Calculated properties

Q: What does r2SCAN+rVV10 give for Ta₂Pt₃Se₈ (#55)?
A: The net magnetization is 0.00 Bohr magnetons per atom.

Q: What does r2SCAN+rVV10 give for Pt₃Sb₄Se₂ (#157)?
A: The shear elastic modulus is 27 GPa and the Young's modulus E is 73 GPa.

Task: estimate the r2SCAN+U result for the (101) surface of rutile SnO2 (P42/mnm).
Answer: surface energy 1.74 J/m2

Task: estimate the r²SCAN result for palladium diarsenide (#205).
Answer: shear elastic modulus 65 GPa and Young's modulus E 166 GPa

Q: What does HSE06, as a correction to r2SCAN give for the (001) surface of Ruddlesden-Popper Ba2SnO4 (I4/mmm)?
A: The HSE06 electron affinity is 0.37 eV and the IP (HSE06) is 4.72 eV.

Q: What does HSE give for CsLuCdTe₃ (#63)?
A: The calculated Eg^dir is 2.27 eV and the calculated band gap with SOC is 1.91 eV.

Q: What does HSE give for ZnSiAsP (Cc)?
A: The net magnetization is 0.00 Bohr magnetons per atom.

Task: estimate the r²SCAN result for Ru₆₃Sn (#42).
Answer: E_f 0.01 eV atom⁻¹

Task: estimate the r²SCAN result for Cu₃AsSe₃S (201̄) (#8).
Answer: r2SCAN energy change on adsorption of H₂O without dissociation -0.51 eV

Q: What does r²SCAN give for CrB-type yttrium monosilicide (#63)?
A: The volume is 21.7 Å^3/atom.

Q: What does r2SCAN+U give for Ba7Cu24SnO32 (Fmm2)?
A: The site magnetic moment (max.) is 0.63 Bohr magnetons and the volume magnetization μ0M is 0.00 T.

Q: What does r2SCAN+rVV10 give for the (201) surface of CaLa2Bi2 (P4/mbm)?
A: The surface energy is 0.90 J/m2.

Q: What does r²SCAN give for Mn₂ScO₄ (001) (#74)?
A: The surface energy is 1.01 J/m2.

Q: What does r²SCAN give for Sm₃Cu₂Ga₃ (#63)?
A: The E_f is -0.57 eV atom⁻¹.

Q: What does r²SCAN give for TaRh₅Ga₄ (#123)?
A: The shear elastic modulus is 95 GPa and the Young's modulus E is 249 GPa.

Q: What does r2SCAN+rVV10 give for AgZn₂InPo₄ (001) (#121)?
A: The surface energy is 0.36 J/m2.

Task: estimate the r²SCAN result for Sr₂AgGe₂ (#12).
Answer: volume 26.7 Å^3/atom

Q: What does r²SCAN give for Be₁₅CoO₁₆ (#8)?
A: The K0 is 218 GPa.

Q: What does r²SCAN give for Na₃Li (#71)?
A: The volumetric mass density is 0.94 g/cm^3, the formation energy with respect to competing phases is 30 meV atom⁻¹, the cohesion energy is 1.17 eV atom⁻¹ and the total DOS at the Fermi energy is 0.47 per eV per atom.

Task: estimate the GGA-PBEsol result for Sc₅Ti₃N₈ (011̄2) (#166).
Answer: surface energy 1.42 J/m2

Task: estimate the r²SCAN result for cadmium oxyorthosilicate (#129).
Answer: r2SCAN electronic dielectric constant 4.03

Q: What does BEEF-vdW, on RPBE's structures give for AuCu3-type YPt₃ (111)?
A: The adsorption energy ΔE_ads of CO calculated with the BEEF-vdW functional is -1.62 eV.

Q: What does r²SCAN give for Rh₂Ge₃ (#194)?
A: The volume is 16.4 Å^3/atom.

Task: estimate the r²SCAN result for La₄Ag₃Ga (#123) (remark: the magnetic order is undecided).
Answer: site magnetic moment (max.) 0.06 Bohr magnetons, volume magnetization μ0M 0.02 T, absolute spin polarisation at the Fermi level 11 % and E(lowest non-FM order) − E(FM) 3 meV per magnetic atom